First-principles data

At the PBE level, Hf3CoNiSi3 (Amm2) shows a density of states within about 0.4 eV of the Fermi level of 0.604 states/eV per atom.

At the PBEsol level, an atomically thin sheet of TiSTe shows a lattice constant a of 3.520 Å, a mean distance to the nearest neighbour of 2.510 Å, a height between the outermost atoms of 3.124 Å, a shortest distance from Te to its first shell of neighbours of 2.778 Å and a longest distance from Te to its first shell of neighbours of 2.778 Å.

According to LDA, Sr2HfZrO6 (Pmm2) (remark: doubtful) has a hole mass (harmonic mean over directions) of 1.381 m_e.

According to PBEsol, Ni5Au7AgSb3 (Amm2) has a density of states within about 0.4 eV of the Fermi level of 0.649 states/eV per atom.

According to PBE, CoNi3Si8 (Cmmm) (+3% uniaxial strain along [001], other dimensions held) has a density of states within about 0.4 eV of the Fermi level of 0.235 states/eV per atom, an energy relative to the unstrained cell of 9.212 meV/atom and a uniaxial stress, positive in tension of 7.078 GPa.

According to MACE-MPA-0 (machine-learned potential), La2ScTiO6 (P4/mmm) (remark: without LO-TO splitting) has a highest zone-center phonon of 673 cm-1.

According to PBEsol, Al2PSb (P3m1) (-1.5% uniaxial strain along [11-20]) (remark: doubtful: the gap is so narrow that the bands may be inverted) has a hole mass (harmonic mean over directions) of 0.266 m_e.

At the SCAN level, Hf3SnO8 (Pmm2) shows a hole mass (harmonic mean over directions) of 1.449 m_e.

According to PBE, KRbMn2F6 (Fm-3m) has a magnetic moment of 0.00 μB/atom.

At the PBE+D3(BJ) level, Mg3Sn5O8 (P4mm) shows an electron effective mass of 0.55 m_e.

According to SCAN, SnCdO2 (Pm) (at 16 GPa) has a theoretical band gap of 0.00 eV.

At the LDA+U level, InCrF4 (P-43m) shows a magnetic moment of 0.50 μB/atom.